Simulation summary

crystal; symmetry; case; theory; remark; result
La2CdSi; Amm2; -; PBE+D3(BJ); -; "density of states within about 0.2 eV of the Fermi level 1.079 states/eV per atom; mean Fermi velocity 2.000 10⁵ m/s"
intermetallic CoAg; #187; (11-20) surface plane, film 5.3 angstroms in thickness; r2SCAN meta-GGA; -; net magnetic moment 0.9 μB/atom
Bi₂O₂Te; #139; (101) surface plane, film 11.3 angstroms in thickness; DFT (PBEsol); -; ionization energy 4.0 eV
Pb₃S₂Se; #44; (100) surface plane, film 8.6 angstroms in thickness; HSE06@PBE; -; theoretical smallest direct gap 1.831 eV
CoNi₂TeO₆; #146; neutral tellurium-on-nickel antisite defect (Te_Ni) (site 1 of 2), 40-atom host supercell; DFT (PBE); doubtful: the moment doesn't fit the electron count, so bands are partly filled on this k-mesh; "net spin moment of the cell 12.46 μB; largest spin moment on one atom 2.414 μB"
B2 NiAl; Pm-3m; neutral N interstitial, 32-atom cell, Al-rich; optB86b-vdW; doubtful: it includes the strain energy of another functional's geometry; formation energy 1.5 eV
SnGeSb₂Te₅; #8; (010) surface plane, film 6.2 angstroms in thickness; HSE06 hybrid DFT; -; theoretical band gap 1.1 eV
ordered In₀.₅Ga₀.₅Se; #160; -; PBE0@PBE; doubtful: the step to a band edge, which was taken from another method's bands, may not hold here; theoretical smallest direct gap 1.225 eV
NiSi (nickel silicide); #59; neutral silicon-on-nickel antisite defect (Si_Ni), 32-atom host supercell; DFT (PBEsol); -; density of states within about 0.4 eV of the Fermi level 0.362 states/eV per atom
ordered Mg₀.₈₇₅Zn₀.₁₂₅O; #10; lithium substituting for magnesium (Li_Mg) (site 3 of 5), Li doping level: 14.3%; DFT (PBEsol); -; "net spin moment of the cell 0.996 μB; largest spin moment on one atom 0.180 μB"
diaspore (HAlO₂); -; (010) surface plane, film 5.7 angstroms in thickness; DFT (PBEsol); -; electron affinity 2.8 eV
L12 Pt₃Cd; -; arsenic substituting for cadmium (As_Cd), 1/8 substitution; r2SCAN meta-GGA; -; "lattice constant a 4.004 Å; mean distance from the doped site to its 12 nearest neighbours 2.807 Å; change in volume per atom -0.465 %"